DFT results

a-SiO₂ (4.1 OH/nm²), tricarbonyl(trimethylenemethane)ruthenium adsorbed on a full inhibitor layer of (3-aminopropyl)triethoxysilane (bound by APTES + H* → SiC7H18NO2* + C2H6O; 1.4 per nm²), less one molecule per cell,, 1.45 nm² cell / transition-state theory on HSE06-D3(BJ)//r²SCAN+rVV10 (remark: not checked against measurements; one patch of a glass that a learned potential made; the slab has a lower form; with estimated vibrations) / Arrhenius activation energy of molecular desorption (250 °C): 0.77 eV / log10 of the rate constant of molecular desorption in s⁻¹ (150 °C): 8.4 / log10 of the rate constant of molecular desorption in s⁻¹ (250 °C): 10.2 / log10 of the rate constant of molecular desorption in s⁻¹ (350 °C): 11.3